{"compound": "La2AlMoO6", "space_group": "R-3", "method": "r²SCAN", "density [g/cm³]": 6.82, "cohesive energy [eV/atom]": 6.59}
{"compound": "Sr3BrCl2F3", "space_group": "C2/m", "method": "GGA-PBE", "formation energy [eV/atom]": -3.19}